First-principles data

Ba2Au4In3Sb in P-4m2, 121Sb Mössbauer spectrum by r2SCAN -> antimony isomer shift referenced to InSb -1.10 mm/s, quadrupolar coupling constant at the Sb nucleus 6.33 mm/s, EFG tensor eigenvalue V$_{zz}$ for Sb -14.4 ×10²¹ V/m², EFG asymmetry parameter η at the Sb site 0.00
FeP4 in C2221 by r2SCAN -> electron effective mass m$_{e}$* along the c direction 0.45 mₑ, electron effective mass along the a axis 0.77 mₑ, electron effective mass along the b axis 1.3 mₑ
tetragonal SnZn$_{2}$Mg$_{3}$ in P4/mmm, tetragonal by r2SCAN -> number of electrons in occupied 3d states per Zn atom 10, mean energy of the filled zinc 3d states measured from the Fermi level -7.67 eV, number of electrons in occupied 5s states per Sn atom 1.8, mean energy of the filled tin 5s states measured from the Fermi level -7.24 eV, number of electrons in occupied 5p states per Sn atom 3.4, mean energy of the filled tin 5p states measured from the Fermi level -3.15 eV
triclinic MoAgCl$_{6}$ in P-1, triclinic by r²SCAN+U+rVV10 -> Mo–Cl nearest-neighbor distance 2.28 Å, Ag–Cl nearest-neighbor distance 2.51 Å
hexagonal Al$_{3}$Mg$_{2}$B$_{10}$ in P6/mmm, hexagonal by r2SCAN -> number of electrons in occupied 3p states per Al atom 1.4, mean energy of the filled aluminum 3p states measured from the Fermi level -8.47 eV, number of electrons in occupied 2p states per B atom 2.8, mean energy of the filled boron 2p states measured from the Fermi level -5.11 eV
monoclinic PdBr$_{3}$ in C2/c, monoclinic by r²SCAN+rVV10 -> enthalpy of formation -0.35 eV per atom
rhombohedral Pt$_{12}$Co$_{6}$Fe in R-3, rhombohedral by r2SCAN -> Co–Pt nearest-neighbor distance 2.61 Å, Fe–Pt nearest-neighbor distance 2.73 Å
orthorhombic Sn$_{2}$Sc$_{5}$Si$_{2}$ in Cmce, orthorhombic by r2SCAN -> N(E$_{F}$) with SOC 0.36 per eV per atom
SrNiPuO6 in C2/c by r²SCAN+U -> density-of-states mass of conduction electrons 13 mₑ, conduction-band effective DOS at 300 K 1.2e+21 per cm³, spacing of the two lowest conduction bands in the spin channel of the CBM 0.00 eV, effective hole mass 25 mₑ, hole DOS effective mass 12 mₑ, effective DOS N$_{v}$ (T = 300 K) 1.1e+21 per cm³
cubic GaHf$_{3}$ in Pm-3m, cubic by r2SCAN -> EFG tensor eigenvalue V$_{zz}$ for Hf -11.5 ×10²¹ V/m², EFG asymmetry parameter η at the Hf site 0.00, modulus of the hafnium nuclear quadrupole coupling e²Qq/h 935 MHz, highest ν$_{NQR}$(Hf) 200 MHz, EFG tensor eigenvalue V$_{zz}$ for Ga 0.00 ×10²¹ V/m²
trigonal W$_{3}$V$_{8}$Ta in P3m1, trigonal by r2SCAN -> resistivity–mean free path product along the worst axis 20.0 ×10⁻¹⁶ Ω m²
SrCa2WN4 in Pmn21 by r²SCAN+SOC -> band gap E$_{g}$ including spin-orbit coupling (r2SCAN) 3.09 eV
orthorhombic Ba$_{2}$GeN$_{2}$ in Cmce, orthorhombic by r2SCAN -> interband ε$_{2}$ at 3 eV 4.9, interband ε$_{2}$ at 5 eV 4.7
hexagonal Mn3Sn in P63/mmc by r2SCAN -> number of electrons in occupied 3d states per Mn atom 5.7, mean energy of the filled manganese 3d states measured from the Fermi level -2.97 eV, number of electrons in occupied 5s states per Sn atom 1.5, mean energy of the filled tin 5s states measured from the Fermi level -8.35 eV, number of electrons in occupied 5p states per Sn atom 3.5, mean energy of the filled tin 5p states measured from the Fermi level -3.60 eV
RbKSnSe2S in P-1 by r²SCAN+rVV10 -> mean atoms-in-molecules (AIM) basin volume for Rb 29.6 Å³, mean atoms-in-molecules (AIM) basin volume for K 22.6 Å³, mean atoms-in-molecules (AIM) basin volume for Sn 20.4 Å³, mean atoms-in-molecules (AIM) basin volume for Se 45.1 Å³, mean atoms-in-molecules (AIM) basin volume for S 36.6 Å³
tetragonal AgPd$_{4}$Ca$_{2}$Sb$_{3}$ in P-4m2, tetragonal by r2SCAN -> bandwidth of hyperbolic dispersion 0.00 eV, average interband dielectric loss factor ε″ over the 800–2500 nm band 25